Calculated properties

Compound, Space group, Case, Functional, Remark, Result
Y3.833In2.167WO12, R-3, randomly substituted solid solution, HSE, -, calculated band gap including spin-orbit coupling 4.45 eV
RbSbO2, C2/c, "(110) surface, terminated by Rb over O, from the bulk band edges", HSE, -, electron affinity 0.5 eV
CaTi2O5, Pbam, interstitial Ti, HSE, -, (3+/4+) transition level above the valence band 2.68 eV; (3+/4+) transition level below the conduction band 1.61 eV; (2+/3+) triple donor level above the valence band 3.39 eV; (2+/3+) triple donor level below the conduction band 0.90 eV
SrCa4O5, C2/m, Li on Sr's site, r2SCAN with HSE06 band edges, further charges may be stable, (1-/0) acceptor level above the valence band 0.91 eV; (1-/0) acceptor level below the conduction band 4.25 eV
BaMnFeF7, P21/c, "(011) surface, terminated by F over F, half a plane of F and BaFeF, from the bulk band edges", r2SCAN+U, -, valence band maximum below the vacuum level 6.3 eV
TaS2Br, Cmcm, -, r2SCAN+rVV10, -, "calculated Eg (monolayer) 1.10 eV; calculated Eg (monolayer, with SOC) 1.10 eV"
m-zirconium(IV) oxide, -, -, r2SCAN with HSE06 band edges, -, p-type pinning energy E_pin(p) − E_VBM 1.10 eV; n-type Fermi-level limit below the conduction band edge -0.38 eV
YPt2Sn, P63/mmc, -, r²SCAN, -, E_f -1.1 eV per atom
KSi2P3, C2/c, "K monovacancy (VK), site 8f at 0.08 0.19 0.07", r2SCAN with HSE06 band edges, further charges may be stable, no. of unpaired e⁻ (charge 0) 1; no. of unpaired e⁻ (charge -1) 0.00
Hf6InN, R-3, "(11-20) surface, terminated by Hf over Hf and Hf", r²SCAN, -, outward shift δz of outer Hf atoms with respect to mid-slab -0.23 Å
LuxSc1−xVO4 (x = 0.625), I41/amd, randomly substituted solid solution, HSE, -, calculated energy gap 4.3 eV
MgZnSe2, Pmn21, Li on the Mg site (LiMg), r2SCAN+rVV10 with HSE06 band edges, further charges may be stable, (1-/0) acceptor level above the valence band 0.57 eV; (1-/0) acceptor level below the conduction band 2.44 eV
SrYCuSe2S, Cmcm, "(130) surface, terminated by Cu over SrS, from the bulk band edges", HSE, -, electron affinity 2.8 eV
HgSnSe, Cmme, "(010) surface, terminated by SnSe over Hg and, on the other side, terminated by Hg over SnSe", r2SCAN+rVV10, -, avg. surface energy γs 0.38 J/m2; mean tensile surface stress averaged over in-plane directions 0.1 N/m
Cs2NaErCl6, Fm-3m, "Na vacancy, in the growth that favours it most", r2SCAN+rVV10 with HSE06 band edges, further charges may be stable, formation energy (EF = Eg/2) -0.40 eV
LiMg2RuH7, P63/mmc, antisite Li on the Mg sublattice (LiMg), r2SCAN with HSE06 band edges, -, (1+/3+) transition level above the valence band 1.78 eV; (1+/3+) transition level below the conduction band 2.76 eV; (1-/1+) transition level above the valence band 2.46 eV; (1-/1+) transition level below the conduction band 2.09 eV
K4B10O15(OH)4, C2/c, "O monovacancy (VO), site 8f at 0.02 0.21 0.63", DD-RSH-CAM, further charges may be stable, (0/2+) transition level above the valence band 6.26 eV; (0/2+) transition level below the conduction band 3.76 eV
GaAl3As4, P-43m, "(100) surface, terminated by Ga (out of GaAl) over 2 As, from the bulk band edges", r²SCAN, -, electron affinity 3.7 eV
Ba2GeAs2, P21/c, -, r2SCAN+rVV10, -, energy above the hull (EAH) 0.0 meV atom⁻¹; cohesive energy Ec 4.04 eV per atom; ρ 5.29 g/cc
bixbyite scandium sesquioxide, -, -, r²SCAN, -, nearest-neighbour bond length d(Sc–O) 2.08 Å
chalcopyrite cadmium tin diphosphide, I-42d, Sb on the Sn site (SbSn), r2SCAN+rVV10 with HSE06 band edges, -, no. of unpaired e⁻ (charge +1) 0.00; no. of unpaired e⁻ (charge 0) 1
Cu2ZnGeTe4, I-4, "Cu hopping between interstitial positions, path: the easiest that leads in all three directions", r2SCAN+rVV10 on a learned potential's paths, -, energy barrier for 3D migration 0.20 eV
petedunnite (CaZnSi2O6), C2/c, "(010) surface, ending in half a plane of O over Ca", r²SCAN, -, E − E_VBM of occupied surface states 0.30 eV; energy of the lowest unoccupied surface state below the CBM 0.31 eV; average surface stress (fxx + fyy)/2 (positive in tension) 1.4 N/m
defect chalcopyrite HgAl2Se4, I-4, "Al interstitial (Al_i), in the growth that favours it most", r2SCAN with HSE06 band edges, further charges may be stable, formation energy (EF = Eg/2) 0.69 eV